Zr4C2O3 in R-3m / DFT (r2SCAN) / shear elastic modulus: 112 GPa / Young's modulus of elasticity: 285 GPa
Ti3B4 in Immm / DFT (r2SCAN) / mean atomic volume: 10 Å³ per atom
Pu2C3-type Y2C3 (110) / DFT (r2SCAN) (remark: on the first side of (110), with the saddle 0.15 eV below the gas) / r2SCAN E_act for surface dissociation of H2 (gas-phase initial state): 0 eV
Cr8PaSn7GeAs7O48 in Cmm2 / hybrid DFT (HSE06) / theoretical bandgap energy: 3.4 eV
Ca2LaYGa2O8 in P21/m / DFT (r2SCAN) / calculated density: 4.63 g/cc / E_compound − E_competing phases: 6 meV atom⁻¹ / cohesive energy of the solid: 5.97 eV atom⁻¹
MgCd3O4 in Pmn21 / DFT (r2SCAN) / shear elastic modulus: 23 GPa / Young's modulus of elasticity: 64 GPa
Ba3GeO5 in I4/mcm / DFT (r2SCAN) / formation energy: -2.7 eV atom⁻¹
Ba5(AsO4)3F in P63/m, carriers: electrons / hybrid DFT (HSE06) / min[E_CB2(k) − E_CB1(k)] for k near the CBM (HSE06, up to 5 eV): 1.31 eV